First-principles data

The band of the Al-N stretch of NH2 bonded to Al and Hf (one mode per cell) at the reacting site after the step N-H* + HfCl4 → N-HfCl3* + HCl on AlN(10-10), with one NH2 on each top Al and one H on each top N (0.9 nm² cell) was studied in GGA-PBEsol (remark: not checked against measurements; the product may have lower forms; less sure, as it couples to atoms that were held; rough, from few k-points), where its IR intensity per cell summed over both in-plane directions equals 180 km/mol.
The band of the bend of OH bonded to two Al (mixed with the bend of OH bonded to two Al and Mo; the 2nd highest in wavenumber of 4 such; 5 modes per cell) at the reacting site after the step O-H* + O-MoF5* → (O)2MoF4* + HF (earlier: MoF6 binds at O-H and loses F as HF) on α-Al₂O₃(0001) (hydroxylated, bridging OH: 15.3 nm⁻²) (1.4 nm² cell) was studied in rev-vdW-DF2 (remark: not checked against measurements; the product may have lower forms), where its infrared intensity per cell for polarization perpendicular to the surface equals 28 km/mol.